Calculations on Mn5Ga12 (Amm2) with r2SCAN meta-GGA yield a magnetic moment of 0.24 μB/atom.
With r2SCAN meta-GGA, we obtain for Hf2TiNb4C5 (C2/m) a ρ of 8.83 g cm⁻³, an energy relative to competing phases of 55 meV atom⁻¹, a cohesive energy (E_coh) of 7.54 eV atom⁻¹ and a density of states at the Fermi level of 0.38 per eV per atom.